With PET-OMat-S (machine-learned potential), we obtain for tetragonal MoTi4 in I4/m (+1% strain applied along the [100] axis) a V/N of 16.9 Å³/atom.